{"formula": "Si₄₀C₄₄H₆₀ model of a-SiC:H at 42 at% H", "case": "reaction Si-C + HBr → Si-Br + H-C of one molecule with one Si-C bond, at one 1.89 Å bond picked for a low product, with the attacked Si bonded to 4 C, and the leaving C to 1 H and 3 Si at angles of 84°, 113° and 116° to the bond", "xc": "r2SCAN+rVV10", "remark": "the glass is a bond-switching model", "ΔE_ZPE (free gas + empty glass → pre-reactive complex) [eV]": 0.05, "ZPE correction to the TS energy (relative to the gas-phase molecule and the empty glass) [eV]": -0.04, "zero-point contribution to the energy of reaction (referenced to the isolated molecule and pristine glass) [eV]": 0.16}
{"formula": "amorphous ZrSiO₄ network", "case": "reaction Si-O + NH3 → Si-NH2 + H-O of one molecule with one Si-O bond, at one 1.64 Å bond picked as typical, with the attacked Si bonded to 4 O, and the leaving O to 1 Si and 2 Zr at angles of 113° and 132° to the bond", "xc": "r2SCAN+rVV10", "remark": "a learned potential made the glass; other bonds change too", "ΔE_ZPE (free gas + empty glass → pre-reactive complex) [eV]": 0.12, "zero-point contribution to the energy of reaction (referenced to the isolated molecule and pristine glass) [eV]": 0.12}